Computed values

- LaSc5Ag4 (P4/mmm, #123): r²SCAN plasma energy ħω_p 4.03 eV, rms Fermi velocity ⟨v_F²⟩^(1/2) 4.02 ×10⁵ m/s, electrical resistivity times electron MFP 12.8 ×10⁻¹⁶ Ω m², ħω_p,min 2.61 eV, largest principal plasma frequency 4.57 eV, ρλ product along the best axis 10.1 ×10⁻¹⁶ Ω m²
- InTi3S6 (R-3, #148): r²SCAN plasma energy ħω_p 2.16 eV, rms Fermi velocity ⟨v_F²⟩^(1/2) 3.35 ×10⁵ m/s, electrical resistivity times electron MFP 36.5 ×10⁻¹⁶ Ω m², ħω_p,min 0.71 eV, largest principal plasma frequency 2.60 eV, ρλ product along the best axis 25.4 ×10⁻¹⁶ Ω m²
- Ta9NbSeS3 (P4mm, #99): r2SCAN+rVV10 plasma energy ħω_p 3.18 eV, rms Fermi velocity ⟨v_F²⟩^(1/2) 3.86 ×10⁵ m/s, electrical resistivity times electron MFP 21.6 ×10⁻¹⁶ Ω m², ħω_p,min 1.98 eV, largest principal plasma frequency 3.64 eV, ρλ product along the best axis 16.5 ×10⁻¹⁶ Ω m²
- YFeSi (P4/nmm, #129): r²SCAN plasma energy ħω_p 2.77 eV, rms Fermi velocity ⟨v_F²⟩^(1/2) 4.02 ×10⁵ m/s, electrical resistivity times electron MFP 26.9 ×10⁻¹⁶ Ω m², ħω_p,min 1.76 eV, largest principal plasma frequency 3.16 eV, ρλ product along the best axis 21.0 ×10⁻¹⁶ Ω m²
- V2Ga (Pnma): r²SCAN plasma energy ħω_p 3.17 eV, rms Fermi velocity ⟨v_F²⟩^(1/2) 3.16 ×10⁵ m/s, electrical resistivity times electron MFP 16.4 ×10⁻¹⁶ Ω m², ħω_p,min 2.31 eV, largest principal plasma frequency 3.85 eV, ρλ product along the best axis 11.1 ×10⁻¹⁶ Ω m²
- CaAuGa4 (Cmcm, #63): r²SCAN plasma energy ħω_p 4.83 eV, rms Fermi velocity ⟨v_F²⟩^(1/2) 8.55 ×10⁵ m/s, electrical resistivity times electron MFP 19.2 ×10⁻¹⁶ Ω m², ħω_p,min 4.25 eV, largest principal plasma frequency 5.60 eV, ρλ product along the best axis 15.4 ×10⁻¹⁶ Ω m²
- HfTi2NiPd3As4 (Pm, #6): r²SCAN plasma energy ħω_p 0.78 eV, rms Fermi velocity ⟨v_F²⟩^(1/2) 1.68 ×10⁵ m/s, electrical resistivity times electron MFP 150 ×10⁻¹⁶ Ω m², ħω_p,min 0.48 eV, largest principal plasma frequency 1.03 eV, ρλ product along the best axis 85.4 ×10⁻¹⁶ Ω m²
- Ca3MgP (P21/m, #11): r2SCAN+rVV10 plasma energy ħω_p 1.95 eV, rms Fermi velocity ⟨v_F²⟩^(1/2) 3.46 ×10⁵ m/s, electrical resistivity times electron MFP 51.5 ×10⁻¹⁶ Ω m², ħω_p,min 0.73 eV, largest principal plasma frequency 2.90 eV, ρλ product along the best axis 27.3 ×10⁻¹⁶ Ω m²
- Ba3Au4Zn2Al2 (P-3m1, #164): r²SCAN plasma energy ħω_p 3.72 eV, rms Fermi velocity ⟨v_F²⟩^(1/2) 5.28 ×10⁵ m/s, electrical resistivity times electron MFP 21.7 ×10⁻¹⁶ Ω m², ħω_p,min 2.39 eV, largest principal plasma frequency 4.24 eV, ρλ product along the best axis 17.6 ×10⁻¹⁶ Ω m²
- MgIr8 (I4/mmm, #139): r²SCAN plasma energy ħω_p 3.86 eV, rms Fermi velocity ⟨v_F²⟩^(1/2) 3.12 ×10⁵ m/s, electrical resistivity times electron MFP 11.4 ×10⁻¹⁶ Ω m², ħω_p,min 3.16 eV, largest principal plasma frequency 4.98 eV, ρλ product along the best axis 7.41 ×10⁻¹⁶ Ω m²
- Ba3AlS5 (I4/mcm, #140): r2SCAN+rVV10 plasma energy ħω_p 1.12 eV, rms Fermi velocity ⟨v_F²⟩^(1/2) 1.30 ×10⁵ m/s, electrical resistivity times electron MFP 54.7 ×10⁻¹⁶ Ω m², ħω_p,min 1.11 eV, largest principal plasma frequency 1.13 eV, ρλ product along the best axis 53.5 ×10⁻¹⁶ Ω m²
- Sr2Mg3Bi4 (Cmce, #64): r2SCAN+rVV10 plasma energy ħω_p 2.92 eV, rms Fermi velocity ⟨v_F²⟩^(1/2) 5.94 ×10⁵ m/s, electrical resistivity times electron MFP 43.3 ×10⁻¹⁶ Ω m², ħω_p,min 1.01 eV, largest principal plasma frequency 4.70 eV, ρλ product along the best axis 19.6 ×10⁻¹⁶ Ω m²
- Hf3ZrN (Immm): r²SCAN plasma energy ħω_p 3.25 eV, rms Fermi velocity ⟨v_F²⟩^(1/2) 2.84 ×10⁵ m/s, electrical resistivity times electron MFP 14.4 ×10⁻¹⁶ Ω m², ħω_p,min 3.18 eV, largest principal plasma frequency 3.34 eV, ρλ product along the best axis 13.9 ×10⁻¹⁶ Ω m²
- Fe2Co8Rh (C2/m, #12): r²SCAN plasma energy ħω_p 5.77 eV, rms Fermi velocity ⟨v_F²⟩^(1/2) 4.51 ×10⁵ m/s, electrical resistivity times electron MFP 9.12 ×10⁻¹⁶ Ω m², ħω_p,min 5.27 eV, largest principal plasma frequency 6.33 eV, ρλ product along the best axis 7.03 ×10⁻¹⁶ Ω m²
- NbAsSe5 (P21/m, #11): r2SCAN+rVV10 plasma energy ħω_p 1.76 eV, rms Fermi velocity ⟨v_F²⟩^(1/2) 3.07 ×10⁵ m/s, electrical resistivity times electron MFP 52.2 ×10⁻¹⁶ Ω m², ħω_p,min 0.80 eV, largest principal plasma frequency 2.71 eV, ρλ product along the best axis 23.1 ×10⁻¹⁶ Ω m²
- Pt12ZnSb3 (P4/mmm): r²SCAN plasma energy ħω_p 2.47 eV, rms Fermi velocity ⟨v_F²⟩^(1/2) 3.05 ×10⁵ m/s, electrical resistivity times electron MFP 28.1 ×10⁻¹⁶ Ω m², ħω_p,min 1.82 eV, largest principal plasma frequency 2.74 eV, ρλ product along the best axis 24.2 ×10⁻¹⁶ Ω m²
- CuAl2Se4 (I-42m, #121): r²SCAN plasma energy ħω_p 2.50 eV, rms Fermi velocity ⟨v_F²⟩^(1/2) 3.08 ×10⁵ m/s, electrical resistivity times electron MFP 25.3 ×10⁻¹⁶ Ω m², ħω_p,min 1.33 eV, largest principal plasma frequency 2.91 eV, ρλ product along the best axis 19.6 ×10⁻¹⁶ Ω m²
- Rh2CuSb (I4/mmm, #139): r²SCAN plasma energy ħω_p 5.95 eV, rms Fermi velocity ⟨v_F²⟩^(1/2) 7.84 ×10⁵ m/s, electrical resistivity times electron MFP 11.3 ×10⁻¹⁶ Ω m², ħω_p,min 5.11 eV, largest principal plasma frequency 7.34 eV, ρλ product along the best axis 7.47 ×10⁻¹⁶ Ω m²
- CaCo2Ga5 (Immm, #71): r²SCAN plasma energy ħω_p 4.11 eV, rms Fermi velocity ⟨v_F²⟩^(1/2) 4.29 ×10⁵ m/s, electrical resistivity times electron MFP 13.0 ×10⁻¹⁶ Ω m², ħω_p,min 3.70 eV, largest principal plasma frequency 4.76 eV, ρλ product along the best axis 10.2 ×10⁻¹⁶ Ω m²
- Zr6CoGa2 (P-62m, #189): r²SCAN plasma energy ħω_p 3.61 eV, rms Fermi velocity ⟨v_F²⟩^(1/2) 3.19 ×10⁵ m/s, electrical resistivity times electron MFP 13.8 ×10⁻¹⁶ Ω m², ħω_p,min 2.22 eV, largest principal plasma frequency 5.40 eV, ρλ product along the best axis 7.12 ×10⁻¹⁶ Ω m²
- Mg2TiIn4 (I4/mmm): r²SCAN plasma energy ħω_p 4.76 eV, rms Fermi velocity ⟨v_F²⟩^(1/2) 8.39 ×10⁵ m/s, electrical resistivity times electron MFP 18.7 ×10⁻¹⁶ Ω m²
- Y3Au2Ge4 (C2/m, #12): r²SCAN plasma energy ħω_p 3.11 eV, rms Fermi velocity ⟨v_F²⟩^(1/2) 4.43 ×10⁵ m/s, electrical resistivity times electron MFP 25.9 ×10⁻¹⁶ Ω m², ħω_p,min 2.65 eV, largest principal plasma frequency 3.69 eV, ρλ product along the best axis 19.6 ×10⁻¹⁶ Ω m²
- Ba8PdN2 (C2/m, #12): r2SCAN+rVV10 plasma energy ħω_p 1.27 eV, rms Fermi velocity ⟨v_F²⟩^(1/2) 2.62 ×10⁵ m/s, electrical resistivity times electron MFP 87.6 ×10⁻¹⁶ Ω m², ħω_p,min 0.95 eV, largest principal plasma frequency 1.63 eV, ρλ product along the best axis 58.7 ×10⁻¹⁶ Ω m²
- La3Ag2In (P4/mmm): r²SCAN plasma energy ħω_p 3.54 eV, rms Fermi velocity ⟨v_F²⟩^(1/2) 4.11 ×10⁵ m/s, electrical resistivity times electron MFP 18.3 ×10⁻¹⁶ Ω m², ħω_p,min 3.44 eV, largest principal plasma frequency 3.59 eV, ρλ product along the best axis 17.9 ×10⁻¹⁶ Ω m²